Calculations on the (100) facet of Pt$_{3}$Cu$_{4}$ in C2/m (10.4 Å thick) with HSE12s (remark: doubtful: it includes the strain energy of another functional's geometry) yield a surface energy of 1.53 J/m2. Calculations on the (100) facet of La$_{2}$GeS$_{5}$ in Pbam (11.6 Å thick) with r2SCAN yield a surface energy of 0.52 J/m2. With PET-OMat-S (machine-learned potential), we obtain for the (10-10) surface of Rb2AgCoCl6 in P-3m1 (5.9 Å film) a surface energy of 0.08 J/m2. Calculations on the (100) facet of ordered GaAs$_{0.5}$Sb$_{0.5}$ in Pmn2$_{1}$ (6.2 Å thick) with HSE06 yield a surface energy of 0.60 J/m2. Calculations on the (010) facet of BeCdHgTe$_{3}$ in Cm (8.7 Å thick) with PET-MAD-S 1.6 (machine-learned potential) yield a surface energy of 0.24 J/m2. Calculations on the (010) surface of GaAlNSb in Cc (3.7 Å film) with HSE06 yield a surface energy of 0.24 J/m2. With optB86b-vdW, we obtain for the (100) facet of CaTi$_{2}$WO$_{8}$ in C2/m (3.5 Å thick) (remark: doubtful: it includes the strain energy of another functional's geometry) a surface energy of 1.69 J/m2. Calculations on the (100) facet of Cu$_{2}$InAlTe$_{4}$ in I-4 (9.1 Å thick) with PBEsol yield a surface energy of 0.60 J/m2. With HSE06, we obtain for the (100) facet of ZrCuGa in Pnma (9.7 Å thick) (remark: doubtful: it includes the strain energy of another functional's geometry) a surface energy of 2.12 J/m2. With r²SCAN+rVV10, we obtain for the (10-10) facet of TiCoSn in P6$_{3}$/mmc (11.4 Å thick) a surface energy of 2.21 J/m2. With PBEsol, we obtain for the (110) facet of Hf$_{5}$CN$_{4}$ in C2/m (6.0 Å thick) a surface energy of 3.04 J/m2. Calculations on the (001) facet of K2NiF4-type K$_{2}$CoF$_{4}$ (6.5 Å thick) with PET-OMat-S (machine-learned potential) yield a surface energy of 0.19 J/m2. With HSE06, we obtain for the (100) facet of Ti$_{2}$NbCN$_{2}$ in I4mm (4.6 Å thick) (remark: doubtful: it includes the strain energy of another functional's geometry) a surface energy of 3.19 J/m2. With r2SCAN, we obtain for the (100) facet of Ca$_{2}$CuF$_{8}$ in C2/m (4.4 Å thick) a surface energy of 0.65 J/m2. With r2SCAN, we obtain for the (11-20) facet of Hf$_{2}$InC in R3m (4.9 Å thick) a surface energy of 2.25 J/m2. Calculations on the (100) surface of Co3Ag2Al in C2/m (4.1 Å film) with SOGGA (remark: doubtful: it includes the strain energy of another functional's geometry) yield a surface energy of 2.01 J/m2.